Calculated properties

According to r2SCAN meta-GGA, a (10-10)-oriented surface of lanthanum iron indium sulfide La3FeInS7 in P63, #173 (top layer S, then S and La) has a moment within spheres of topmost atoms (Fe) of 3.37 μB. At the r2SCAN with HSE06 band edges level, selenium substituting for phosphorus in Mg3Si6P8 in P4332, #212 (24e Wyckoff site, (x, y, z) = (0.11, 0.14, 0.38)) shows an emission width at 300 K (hole capture at charge -1) of 0.46 eV. According to r2SCAN+rVV10, the (01-12) surface of BaPb2(CO3)2F2 in R-3m (ending in F over PbO and C) has a surface energy of 0.53 J/m². According to r2SCAN meta-GGA, Ni as a dilute alloying solute in L12 FePt3 (remark: it replaces Pt) has a heat of solution at saturation of 0.16 eV, a change of volume of -4.0 Å³ per solute atom and a solute moment of 1.0 μB. According to r2SCAN+rVV10 with HSE06 band edges, cadmium on the indium site in silver cadmium indium selenide AgCd2InSe4 in I-42m, #121 (at the chemical potential limit most favorable to the defect) has a formation energy with Fermi level at valence band top (charge +1) of 1.75 eV, a formation energy with Fermi level at valence band top (charge 0) of 1.13 eV and a formation energy with Fermi level at valence band top (charge -1) of 1.20 eV. According to r2SCAN+rVV10, a (011)-oriented surface of barium magnesium selenide BaMg2Se3 in Immm, #71 (top layer a half-occupied layer of Ba, then Se) has an outer atoms move out from slab middle (Ba) of -0.53 Å. At the r2SCAN meta-GGA level, the (001) surface of BaAu2O4 in I41/a (ending in half a plane of Au over 2 O) shows a filled surface states above valence top of 0.90 eV, an empty surface states below conduction bottom of 0.35 eV and a tensile surface stress averaged over directions of -0.5 N/m. At the r2SCAN meta-GGA level, a (210)-oriented surface of platinum tin telluride PtSnTe in P213, #198 (top layer Sn, then Pt) shows a work function of 4.47 eV. According to r2SCAN with HSE06 band edges, lithium substituting for zinc in ZnAlON in Pmc21, #26 (atomic chemical potentials pinned by the products of host decomposition) (remark: further charges may be stable) has a formation energy with Fermi level at valence band top (charge 0) of 2.18 eV and a formation energy with Fermi level at valence band top (charge -1) of 3.46 eV. According to r2SCAN meta-GGA, the (11-20) surface of Ti3Fe2Ga3 in P-62m (ending in 2 Fe over Ti and, on the other side, ending in 2 Ga over Ga) has a mean surface energy of 1.66 J/m² and a mean tensile surface stress averaged over directions of 2.3 N/m. At the HSE06 hybrid DFT level, a (100)-oriented surface of SrFeP2O7 in P21/c, #14 (top layer SrO, then PO, from the bulk band edges) shows an ionization potential of 4.40 eV. According to HSE06 hybrid DFT, a configurationally random alloy of Ba2Sn0.889Zr0.111O4 in I4/mmm, #139 has a computed band gap of 4.52 eV. At the r2SCAN on a learned potential's paths level, v_O migration in indium oxide In2O3 in Pbcn, #60 (ion charge: -2, path: the easiest that leads in all three directions) shows a migration barrier in all three directions of 0.93 eV. At the r2SCAN with HSE06 band edges level, F on O's site in M-YTaO4 in C2/c (site 8f at 0.16 0.29 0.66, in the growth that favours it most) shows a formation energy with Fermi level at valence band top (charge +1) of -3.49 eV, a formation energy with Fermi level at valence band top (charge 0) of 0.90 eV and a formation energy with Fermi level at valence band top (charge -1) of 6.29 eV. At the RPA+ on HSE06's orbitals level, a neutral O vacancy (on the site with bonds of Zr 2.15, Zr 2.17, Zr 2.26, Zr 2.27 Å) in ZrO2 (monoclinic, charge 0) (remark: this method missed its lab check) shows a formation energy (against half a free O2 molecule) of 6.61 eV. At the DD-RSH-CAM level, sulfur substituting for fluorine in silver zinc fluoride Ag2Zn3F8 in C2/m, #12 (Wyckoff position 4i (0.1, 0, 0.67)) (remark: further charges may be stable) shows a transition level above valence band (0/-1) of 3.50 eV and a transition level below conduction band (0/-1) of 3.51 eV.